Task: estimate the r2SCAN+rVV10 result for the band of the Si-H stretch of SiH bonded to three Si (one mode per cell) at the reacting site after the step Si-H* + HfI4 → Si-HfI3* + HI on H-terminated Si(100)-(2×1) (one H per dimer atom) (slab model with a cell area of 1.2 nm²) (remark: not checked against measurements; this method's intensities are noisy on Si and Ge, and weak ones by twofold or more; the product may have lower forms).
Answer: infrared intensity (per cell, field normal to the surface) 5.9 km/mol

Q: What does ωB97X-D3(BJ) give for gaseous GeCl3(NC4H8)⁻ (doublet, anion of: trichloro(pyrrolidino)germane)?
A: The shortest Ge-Cl distance (center to ligand) is 2.260 Å, the longest Ge-Cl distance (center to ligand) is 2.369 Å, the Ge-N distance is 1.857 Å, the smallest Cl-Ge-Cl angle is 102 degrees, the largest Cl-Ge-Cl angle is 148 degrees and the smallest Cl-Ge-N angle is 98 degrees.

Task: estimate the r2SCAN result for a triply Si-backbonded Si dangling-bond defect with additional O close to where HfO₂ meets the (001) face of silicon (0.6 Å below the upper HfO₂/Si(001) interface (interface 1), in the Si) (remark: one site in one model; the site was built around H, so may be tight; a lower structure may be missing; the passivant also bonds to other atoms; not checked against measurements).
Answer: binding energy (positive if bound) relative to a free O atom (charge -1 before and after) 6.61 eV, binding energy (positive if bound) relative to a free O atom (Fermi level at the VBM of Si) 5.98 eV, binding energy (positive if bound) relative to a free O atom (Fermi level at mid-gap of Si) 6.36 eV and binding energy (positive if bound) relative to a free O atom (Fermi level at the CBM of Si) 6.61 eV

Task: estimate the r2SCAN+rVV10 result for one Mg adatom on unsupported graphene with a four-atom hole (a C and its three first neighbours) whose 6 dangling bonds are each passivated by one H (adsorption minimum, periodically repeated 74-atom sheet).
Answer: work function (on the atom's side) 4.22 eV

Q: What does r2SCAN+rVV10 give for polar orthorhombic (Pca21) ZrO2 with Ni on 3.12% of the cation sites and compensating vacancies on 1.56% of the O sites (stress-free, one quasi-random Zr31NiO63 cell, uniform polarization reversal with the polar and spacer layers swapping roles)?
A: The volume per cation site (at the transition state) is 34.01 Å³ and the computed band gap (at the transition state) is 2.47 eV.

Q: What does r2SCAN+rVV10 give for CF₂ on fluorinated α-Al₂O₃(0001) with 15.3 bridging F/nm² (associative (non-dissociative) adsorption at 0.73 nm⁻²)?
A: The net Bader charge on the adsorbate is 0.01 e and the vacuum level shift on adsorption is 0.02 eV.

Q: What does rev-vdW-DF2//r2SCAN+rVV10 give for the reaction O-H* + HfCp2Cl2 → O-Hf(C5H5)Cl2* + CpH (HfCp2Cl2 = dichlorobis(cyclopentadienyl)hafnium) at a full inhibitor layer of acetic acid (bound by AcOH + OH* → C2H3O2* + H2O; 6.7 per nm²), less one molecule per cell, on amorphous HfO2 with 6.7 OH per nm² (1.19 nm² cell) (remark: not checked against measurements; a surface atom is drawn up, over an unknown barrier; from a constrained structure, not a true saddle; one patch of a glass that a learned potential made; the true top may be higher)?
A: The transition-state energy (relative to the separated reactants) is 0.94 eV, the activation barrier (from the adsorbed state) is 1.62 eV and the shift of the transition-state energy by the inhibitor (inhibited less uninhibited surface, each at its best site) is 1.36 eV.

Q: What does B2GP-PLYP-D3(BJ)//ωB97X-D3(BJ) give for the gas-phase dissociation ZrCl2(OiPr) → ZrCl(OiPr) + Cl (remark: not checked against measurements; a ground state's spin is unsure)?
A: The bond dissociation energy at 0 K is 5.43 eV.

Q: What does r2SCAN with HSE06 band edges give for Ni in an interstitial position in boron carbide (No. 8) (optimal growth conditions for doping, Ni at -0.37 eV on a chemical-potential scale where the pure element is 0) (remark: a lower state may be missing; not checked against measurements)?
A: The formation energy with Fermi level at valence band top (charge +2) is 1.77 eV, the formation energy with Fermi level at valence band top (charge +1) is 1.95 eV, the formation energy with Fermi level at valence band top (charge 0) is 3.04 eV, the formation energy with Fermi level at valence band top (charge -1) is 7.03 eV, the formation energy with Fermi level at valence band top (charge -2) is 10.51 eV and the formation energy with Fermi level in mid gap is 3.04 eV.

Task: estimate the PBEsol on rescaled r2SCAN geometries result for one H atom captured by the Ta monovacancy in tantalum diboride (No. 191) (H in 1-fold B coordination) (remark: not checked against measurements; the real crystal is probably full of vacancies, unlike this ideal one).
Answer: binding energy of interstitial H to the vacancy (positive if they attract, without zero-point energy) 1.15 eV and binding energy of interstitial H to the vacancy (positive if they attract, with zero-point energy from r2SCAN) 1.17 eV

Task: estimate the PBE0-D3(BJ)//ωB97X-D3(BJ) result for the gas-phase ion-pair formation e⁻ + BH(NEtMe) → BH⁻ + NEtMe⁺ (rearranged) + e⁻ (remark: not checked against measurements).
Answer: thermochemical threshold energy at 0 K 9.75 eV

Q: What does LDA give for polar orthorhombic (Pca21) ZrO2 with Be on 3.12% of the cation sites and compensating vacancies on 1.56% of the O sites (stress-free, one quasi-random Zr31BeO63 cell) (remark: not checked against measurements; uncertain, as one strain is very soft)?
A: The Hill bulk modulus is 207 GPa and the Hill shear modulus is 93 GPa.

Task: estimate the optB88-vdW//rev-vdW-DF2 result for the elementary step SiHF* → SiF* + H* on the Si-terminated (011) surface of PtSi (axes b < a < c) (remark: not checked against measurements).
Answer: reaction energy (each species adsorbed separately) -0.38 eV

Task: estimate the r2SCAN+rVV10 result for the etch step (*Ge)GeF3 + H(g) → *Ge• + GeHF3(g) (H• breaking the last Ge-Ge back bond; once the site has reacted with 2 F2) on Si₀.₅Ge₀.₅(100)-(2×1) with its dimer atoms each bearing one F (in-plane supercell area: 1.22 nm2) (remark: one random arrangement of the alloy).
Answer: zero-point correction to the reaction energy (from the separated reactants to the separated products) 0.18 eV

Q: What does HSE06-D3(BJ)//r2SCAN+rVV10 give for the reaction O-H* + MoCl5 → O-MoCl4* + HCl at a full inhibitor layer of butanethiol (bound by BuSH + OH* → C4H9S* + H2O; 5.6 per nm²), less one molecule per cell, on Cu₂O(100) with 5.6 bridging OH/nm² (model of native copper oxide) (1.43 nm² periodic slab model) (remark: not checked against measurements)?
A: The reaction energy (from the separated reactants to the separated products) is -0.91 eV.

Task: estimate the ωB97X-D3(BJ) result for gaseous Sn(OtBu)4⁻ (doublet, anion of: tetrakis(tert-butoxo)tin).
Answer: zero-point energy 13.672 eV

Q: What does transition-state theory on ωB97M-V//r2SCAN+rVV10 give for the reaction O-H* + HfCl4 → O-HfCl3* + HCl at a full inhibitor layer of butanal (bound by butanal + H* → C4H9O*; 3.0 per nm²) on hydroxylated m-ZrO₂(1̄11), bridging OH coverage 4.5 nm⁻² (cell footprint 1.33 nm², gas pressure set to 10 Pa) (remark: not checked against measurements; a lower path may exist; from a constrained structure, not a true saddle; the top may be a constrained point on the way into the layer; with estimated vibrations)?
A: The log10 of the rate constant of the reaction from the adsorbed state in s⁻¹ (250 °C) is -2.2.

Task: estimate the rev-vdW-DF2//r2SCAN+rVV10 result for the etch step *NbOF + *F → NbOF2(g) (the Nb is an adatom, and takes F from the terrace) on Nb(110) with 3.3 F/nm² on the terrace (in-plane supercell area: 1.23 nm2) (remark: not checked against measurements; its electronic state is in doubt; the open-shell product is less sure; the product is barely a minimum).
Answer: desorption energy of the gaseous product 3.88 eV

Task: estimate the PBEsol + non-self-consistent spin-orbit coupling on rescaled r2SCAN geometries result for a freestanding (001) thin film (t = 1.17 nm) of tungsten disilicide (No. 139) (atomic layers: 9, termination: Si on W (both faces), unrelaxed first interlayer spacing: 1.29 Å, temperature: 300 K, current direction: [010]) (remark: not checked against measurements).
Answer: ballistic conductance per width 5.74 G₀/nm, ballistic conductance per cross-sectional area 0.381 ×10¹⁵ S/m², ratio to the bulk's ballistic conductance per area 2.90 and ratio to the bulk's conductivity (at the same constant relaxation time) 1.57

Q: What does r2SCAN with HSE06 band edges give for As in an interstitial position in c-indium oxide (remark: a lower state may be missing)?
A: The highest stable charge is 5 e and the lowest stable charge is 0.00 e.

Q: What does r2SCAN+rVV10 with HSE06 band edges give for a Br atom occupying a Se lattice site in GeAsSe (No. 52) (remark: this method missed its lab check on levels)?
A: The zero phonon line (hole capture at charge -1) is 1.50 eV, the relaxation energy (hole capture at charge -1) is 0.25 eV, the mean phonon energy (hole capture at charge -1) is 18 meV, the classical barrier to nonradiative capture (hole capture at charge -1) is 1.55 eV and the emission width at 300 K (hole capture at charge -1) is 0.27 eV.

Task: estimate the DD-PBE0 on HSE06 geometries result for an O vacancy in zircon-type ZrSiO₄ (charge -1, spin 1/2, about Cs symmetry, nucleus: Zr with 7 O at 2.11 to 2.29 Å, 3.56 Å from the atom with the most spin).
Answer: net spin on the atom (in its Voronoi cell) 0.018 electrons

Q: What does optB88-vdW//rev-vdW-DF2 give for the reaction Mo(CO)6(g) + 2 SiH3CH3(g) → MoSi2(s) + 6 CO(g) + 2 H2(g) + 2 CH4(g) (remark: this method missed its lab check, putting depositions too far uphill)?
A: The electronic reaction energy is 3.20 eV, the reaction free energy with each gas at 1 bar (200 °C) is -1.35 eV, the reaction free energy with each gas at 1 bar (300 °C) is -2.24 eV and the reaction free energy with each gas at 1 bar (400 °C) is -3.11 eV.

Q: What does HSE06 give for a substitutional As dopant in carbon (No. 227) (total spin moment of 0 μB in the +1 charge state and 1 μB in the 0 charge state)?
A: The mass-weighted displacement ΔQ between the charge states (+1/0) is 0.65 amu^½ Å and the largest displacement of an atom between the charge states (+1/0) is 0.07 Å.

Q: What does PBEsol give for O interstitial at the asymmetric 64° (8 9̄ 1 12)/(3 2 5̄ 1̄8) grain boundary in hcp Ru (MLIP stability rank 99/159 (rank 1 most stable), solute coverage 0.8 atoms/nm²) (remark: not checked against measurements)?
A: The segregation energy from its most stable site in bulk Ru (negative if bound) is -0.76 eV.

Q: What does HSE06 give for InCa₂N (No. 63) (DFT-r2SCAN optimised structure, a0 < c0 < b0)?
A: The ballistic conductance per area (across the (111) plane) is 0.279 ×10¹⁵ S/m².

Q: What does r2SCAN with semicore states give for an O atom (bonded to 2 In and 1 Zn at 1.90 to 2.08 Å) in amorphous In-Ga-Zn oxide (In:Ga:Zn = 1:3:6) (defect-free, quenched sample 1) (remark: such values missed their lab check; a learned potential made the glass; the sign means little, as η is near 1)?
A: The quadrupole coupling C_Q of ¹⁷O is 4.58 MHz.

Q: What does PBEsol give for zinc blende GaN co-doped with 16.7% Ca and 16.7% Ti on the cation sites (σ = 0, single SQS configuration, Ga₃₂Ca₈Ti₈N₄₈) (remark: not checked against measurements)?
A: The energy relative to the wurtzite phase is 39.6 meV per formula unit.

Q: What does r2SCAN ΔSCF on r2SCAN+rVV10 geometries give for a Hf atom (bonded to 4 F, and to 2 O of the surface) of intact adsorbed HfF4 on amorphous SiO2 with 4.1 Si-CH3 per nm² (coverage 0.69 per nm²) (remark: its lab check passed, but had no case like this; one small patch, and a learned potential made the glass; its calibration, in a metal, may not carry over; less sure for a transition metal in a compound)?
A: The core-level Hf 4f7/2 binding energy (from the vacuum level of the adsorbate-free surface, calibrated to one measured line) is 22.37 eV.

Q: What does PBEsol on r2SCAN geometries give for substitutional potassium on an tungsten site in a-WN (averaged over sites) (remark: not checked against measurements; a learned potential made the glass; only 1 site gave a value; sites were chosen for an easy hop of the host's atom)?
A: The barrier to hop into a neighbouring W vacancy is 0.28 eV and the activation energy of the vacancy hop relative to W's own (barrier difference less binding) is -1.40 eV.

Q: What does LC-ωPBE-D3(BJ)/SMD//B3LYP-D4 give for Zn-O bond cleavage in Zn(OH)(H₂O)₂-OZn(OH)(H₂O)₂ (a cluster model for In, Ga, Zn or Sn oxides such as IGZO or ITO) by OH⁻ in aqueous solution (hydrolysis reaction, 3 additional explicit waters, etchant concentration 1 mol/L) (remark: this method missed its lab check; includes the metal's uptake of water; the metal may hold too few waters; forms with a further bridge, which can be much lower, were left out)?
A: The Gibbs energy of the reactant complex relative to the separated reactants (25 °C) is -27.8 kJ/mol, the Gibbs energy of the transition state relative to the separated reactants (Zn-O forms and Zn-O breaks, 25 °C) is 17.5 kJ/mol and the Gibbs energy of the product complex relative to the separated reactants (25 °C) is -17.5 kJ/mol.

Q: What does ωB97M-V//ωB97X-D3(BJ) give for the gas-phase proton-transfer reaction TaCl₅ + H₂O₂ → Ta(OOH)Cl₄ + HCl?
A: The Eckart tunneling factor at the highest transition state (100 °C) is 1.2, the Eckart tunneling factor at the highest transition state (200 °C) is 1.1, the Eckart tunneling factor at the highest transition state (300 °C) is 1.1 and the Eckart tunneling factor at the highest transition state (400 °C) is 1.1.